Simulation summary

B2CaLaNi2Pt6 (Cmmm)
functional: r²SCAN
magnetization M: 0.0 Bohr magnetons per atom